{"formula": "CHCHCHC adsorbed on Ru(0001) precovered with 9.8 O per nm²", "case": "1.02 nm² cell", "xc": "rev-vdW-DF2", "remark": "this method missed its lab check on clean surfaces", "ΔE_form (ref. CH4(g) and H2(g)) [eV]": 4.57, "change in adsorption energy relative to the clean surface (positive = weaker binding) [eV]": 1.56}
{"formula": "acac adsorbed on Rh(211)", "case": "acac: acetylacetonate", "xc": "rev-vdW-DF2", "remark": "this method missed its lab check", "ΔE_f (vs. CH4(g), H2O(g), H2(g)) [eV]": 3.60}
{"formula": "N_O in a-InGaZnO4", "case": "O site with Zn–O = 1.91 Å and In–O = 2.16, 2.16, 2.29 Å before defect formation, E_F = E_CBM, chemical potentials from ½N2 and ½O2", "xc": "DD-PBE0", "remark": "a learned potential made the glass; not checked against measurements, and a related check on crystals missed; one site in one model", "formation energy at charge +1 [eV]": 6.73, "formation energy at charge -1 [eV]": 3.58}
{"formula": "CHCHCHCH(CH)O adsorbed on Mo(111)", "xc": "r2SCAN+rVV10//rev-vdW-DF2", "remark": "the same calculation in rev-vdW-DF2 missed its lab check", "ΔE_f (vs. CH4(g), H2O(g), H2(g)) [eV]": 4.01}
{"formula": "Ir(Me-amd) adsorbed on Al/Ir-terminated IrAl(110)", "case": "Me-amd: N,N'-dimethylacetamidinate", "xc": "rev-vdW-DF2", "remark": "this method missed its lab check", "reaction energy to form it from solid iridium and gaseous CH4, NH3 and H2 [eV]": 4.61}